Computed values

## LaPt2Zn9(210) surface (I4_1/amd, #141)
r²SCAN results
surface energy γ: 1.2 J/m²

## Cs12Pb11SnBr24Cl12 (C2/m)
HSEsol results
density ρ: 4.86 g cm⁻³
E_hull (compound itself excluded from the hull): 8 meV per atom